{"compound": "ScNbMoGa", "space_group": "#99", "system": "ε_biax = +0.5% in the (110) plane", "method": "r²SCAN", "lowest optical phonon at the zone centre (negative if imaginary) [cm⁻¹]": 112.6}
{"compound": "SrThCl6", "space_group": "#148", "method": "r²SCAN", "formation energy [eV/atom]": -2.60}
{"compound": "CsNa2Bi", "space_group": "#166", "method": "GGA-PBEsol", "volume [Å³/atom]": 39.1}
{"compound": "ZrAuAl", "space_group": "#186", "system": "same cell size and shape as ZrAuGa", "method": "GGA-PBEsol", "phonon-limited resistivity at 300 K [μΩ cm]": 40.9}
{"compound": "TaRhNi", "space_group": "P63/mmc", "method": "GGA-PBEsol", "lattice constant a [Å]": 4.233, "lattice constant c [Å]": 5.280, "density [g/cm³]": 13.88, "mean distance to the nearest neighbour [Å]": 2.509}
{"compound": "MgRuGa", "space_group": "I4mm", "method": "LDA", "density of states within about 0.2 eV of the Fermi level [states/eV per atom]": 0.492, "mean Fermi velocity [10⁵ m/s]": 4.118}
{"compound": "ordered Sn0.25Ge0.75S0.25Te0.75", "space_group": "#6", "method": "r²SCAN", "lowest optical phonon at the zone centre (negative if imaginary) [cm⁻¹]": 53.95}
{"compound": "Ba2SeH2", "space_group": "#139", "method": "WC", "elastic Debye temperature [K]": 223.7}
{"compound": "Ga3PAs2", "space_group": "#119", "method": "r2SCANh", "volume [Å³/atom]": 21.7}
{"compound": "ordered ZnS0.5Te0.5", "space_group": "#156", "system": "+3% uniaxial strain parallel to [11-20]", "method": "MACE-MPA-0 (machine-learned potential)", "volume [Å³/atom]": 25.2}
{"compound": "TiSiC2", "space_group": "#156", "system": "at 6 gigapascals", "method": "r²SCAN", "lattice constant a [Å]": 3.213, "lattice constant c [Å]": 5.060, "density [g/cm³]": 3.670, "mean distance to the nearest neighbour [Å]": 1.898, "shortest distance from C to its first shell of neighbours [Å]": 1.859, "longest distance from C to its first shell of neighbours [Å]": 2.094}
{"compound": "ordered LaZn0.5Cd1.5", "space_group": "#187", "method": "rSCAN", "theoretical band gap [eV]": 0.00}